Computed values

SnCd2STe2 (C2/m, monoclinic) by MACE-MPA-0 (machine-learned potential) => volume per atom 28 A^3/atom